Within DFT-PBEsol, In2GaP3 (space group I-4m2) is found to have a calculated direct gap E_g,dir of 0.535 eV.